At the HSE06 hybrid DFT level, a neutral Sn vacancy (site 1 of 2) in Pb3CdSn2Te6 in Pm (24-atom cell) shows a DOS within ~0.4 eV of E_F of 0.222 states/eV per atom.
At the HSE06 hybrid DFT level, Ag substituting for Nb (site 3 of 3) in BaNb7O9 in P4/mmm (14.3% Ag) shows a DOS within ~0.4 eV of E_F of 0.166 states/eV per atom.
At the HSEsol level, Ta3Ti2V2C7 in R-3m shows a DOS within ~0.4 eV of E_F of 0.259 states/eV per atom.
At the MGGAC level, a neutral Kr interstitial in Y5TeSe5 in P-1 (33-atom cell) shows a DOS within ~0.4 eV of E_F of 0.325 states/eV per atom.
At the DFT-LDA level, a neutral N interstitial in Mg15Si in P-6m2, #187 (48-atom supercell) shows a DOS within ~0.4 eV of E_F of 0.393 states/eV per atom.
At the r2SCAN+D3(BJ)-ATM level, Nb3W3Mo2 in Immm, #71 shows a DOS within ~0.4 eV of E_F of 0.494 states/eV per atom.
At the r2SCAN meta-GGA level, a neutral Se self-interstitial in Cr2GaSe4 in Fd-3m, #227 (28-atom supercell) shows a DOS within ~0.4 eV of E_F of 0.300 states/eV per atom, a degree of spin polarisation around E_F of 34.90 %, a net spin magnetization integrated over the cell of 25.45 μB and a largest atomic spin magnetic moment of 3.377 μB.
According to vdW-DF3-opt1, an In dopant on a Bi site (11-fold site) in a sheet of CuBi (on 1 of 16 sublattice sites) has a DOS within ~0.4 eV of E_F of 0.340 states/eV per atom.
At the SCAN+rVV10 level, Y3Pd2Zn in P4/mmm, #123 shows a DOS within ~0.4 eV of E_F of 0.627 states/eV per atom.
According to r2SCAN meta-GGA, YHfCu4 in P4/mmm has a DOS within ~0.4 eV of E_F of 0.363 states/eV per atom.
According to optPBE-vdW, Mo5CuAl2 in P-4m2 has a DOS within ~0.4 eV of E_F of 0.642 states/eV per atom.
According to vdW-DF-C09, Au3In4 in I-43d, #220 (remark: doubtful) has a DOS within ~0.4 eV of E_F of 0.298 states/eV per atom.
At the DFT (PBEsol) level, a Ga dopant on a Sn site in L21 NbNi2Sn (on 1 of 8 sublattice sites) (remark: doubtful) shows a DOS within ~0.4 eV of E_F of 0.600 states/eV per atom.
According to r2SCAN+rVV10, a Ga dopant on an Au site in TiAu4 in C2/m, #12 (on 1 of 24 sublattice sites) has a DOS within ~0.4 eV of E_F of 0.673 states/eV per atom.
According to DFT-LDA, a Cd dopant on a Ga site (5-fold site) in CaNiGa6 in P4/mmm, #123 (on 1 of 24 sublattice sites) (remark: doubtful: the average over energy may be far from the value at the Fermi level itself, and can even change the other way) has a DOS within ~0.4 eV of E_F of 0.287 states/eV per atom.
At the DFT (PBEsol) level, a Bi dopant on a Sn site in SnGe9 in I-4m2, #119 (on 1 of 5 sublattice sites) shows a DOS within ~0.4 eV of E_F of 0.154 states/eV per atom.